Simulation summary

In11Sn (space group P6/mmm) by r2SCAN → bandwidth of hyperbolic dispersion 0.00 eV, average interband ε₂ between 800 and 2500 nm 75
AgRu2Y4 (space group R-3m) by r2SCAN → bandwidth of hyperbolic dispersion 0.00 eV, average interband ε₂ between 800 and 2500 nm 37
Pd2Si4Y3 (space group C2/m) by r2SCAN → bandwidth of hyperbolic dispersion 0.00 eV, average interband ε₂ between 800 and 2500 nm 30
AlNi4Si (space group Pmc2_1) by r2SCAN → bandwidth of hyperbolic dispersion 0.00 eV, average interband ε₂ between 800 and 2500 nm 54
Ca2IrSi (space group R3m) by r2SCAN+rVV10 → bandwidth of hyperbolic dispersion 0.00 eV, average interband ε₂ between 800 and 2500 nm 16
InSb3 (space group Amm2) by r2SCAN+rVV10 → bandwidth of hyperbolic dispersion 0.41 eV, average interband ε₂ between 800 and 2500 nm 52
Ag2Au9Ca3 (space group Immm) by r2SCAN → bandwidth of hyperbolic dispersion 0.00 eV, average interband ε₂ between 800 and 2500 nm 46
CMo2Pt (space group P-3m1) by r2SCAN → bandwidth of hyperbolic dispersion 0.00 eV, average interband ε₂ between 800 and 2500 nm 41
Al3Hf2Mo (space group R-3m) by r2SCAN → bandwidth of hyperbolic dispersion 0.00 eV, average interband ε₂ between 800 and 2500 nm 39
Ag3Ga4Zn2 (space group P3m1) by r2SCAN → bandwidth of hyperbolic dispersion 0.00 eV, average interband ε₂ between 800 and 2500 nm 72
MgRh2Sc (space group P4/mmm) by r2SCAN → bandwidth of hyperbolic dispersion 0.00 eV, average interband ε₂ between 800 and 2500 nm 29
Y2MgCo2 (space group P4/mbm) by r2SCAN → bandwidth of hyperbolic dispersion 0.00 eV, average interband ε₂ between 800 and 2500 nm 42
AlMnNi6 (space group P4/mmm) by r2SCAN → bandwidth of hyperbolic dispersion 0.00 eV, average interband ε₂ between 800 and 2500 nm 34
Ag4Ca3Sc (space group P4/mmm) by r2SCAN → bandwidth of hyperbolic dispersion 0.00 eV, average interband ε₂ between 800 and 2500 nm 16
PtSrZn4 (space group P-6m2) by r2SCAN → bandwidth of hyperbolic dispersion 0.00 eV, average interband ε₂ between 800 and 2500 nm 39
Sr2Ni5Zn12 (space group R-3m) by r2SCAN → bandwidth of hyperbolic dispersion 0.00 eV, average interband ε₂ between 800 and 2500 nm 47
Mg5Zr3 (space group P4/mmm) by r2SCAN → bandwidth of hyperbolic dispersion 0.00 eV, average interband ε₂ between 800 and 2500 nm 69
ZnIn5 (space group P-6m2) by r2SCAN → bandwidth of hyperbolic dispersion 0.00 eV, average interband ε₂ between 800 and 2500 nm 76
AlZn (space group R-3m) by r2SCAN → bandwidth of hyperbolic dispersion 0.00 eV, average interband ε₂ between 800 and 2500 nm 57
Al9Nb3Ti4 (space group P4/mmm) by r2SCAN → bandwidth of hyperbolic dispersion 0.00 eV, average interband ε₂ between 800 and 2500 nm 46
Pt2Ga (space group Pmma) by r2SCAN → bandwidth of hyperbolic dispersion 0.00 eV, average interband ε₂ between 800 and 2500 nm 38
HfTi2Zn (space group P4/mmm) by r2SCAN → bandwidth of hyperbolic dispersion 0.00 eV, average interband ε₂ between 800 and 2500 nm 43
Al2CaSr (space group Cmcm) by r2SCAN → bandwidth of hyperbolic dispersion 0.15 eV, average interband ε₂ between 800 and 2500 nm 21
GaAl (space group I41/amd) by r2SCAN → bandwidth of hyperbolic dispersion 0.00 eV, average interband ε₂ between 800 and 2500 nm 63
AgAl2Zn (space group C2/m) by r2SCAN → bandwidth of hyperbolic dispersion 0.00 eV, average interband ε₂ between 800 and 2500 nm 52
Li4MgPt2Zn (space group P-4m2) by r2SCAN → bandwidth of hyperbolic dispersion 0.00 eV, average interband ε₂ between 800 and 2500 nm 38
CaLaPt (space group Amm2) by r2SCAN → bandwidth of hyperbolic dispersion 0.00 eV, average interband ε₂ between 800 and 2500 nm 26
TiPd6Ag (space group P4/mmm) by r2SCAN → bandwidth of hyperbolic dispersion 0.00 eV, average interband ε₂ between 800 and 2500 nm 40
Bi2PtRh (space group Pm) by r2SCAN → bandwidth of hyperbolic dispersion 0.00 eV, average interband ε₂ between 800 and 2500 nm 49
CuGa5La6 (space group Cmmm) by r2SCAN → bandwidth of hyperbolic dispersion 0.00 eV, average interband ε₂ between 800 and 2500 nm 37
Ti8In2C3N3 (space group P-3m1) by r2SCAN → bandwidth of hyperbolic dispersion 0.00 eV, average interband ε₂ between 800 and 2500 nm 37
Rh2Sr3Zn4 (space group C2/m) by r2SCAN → bandwidth of hyperbolic dispersion 0.00 eV, average interband ε₂ between 800 and 2500 nm 24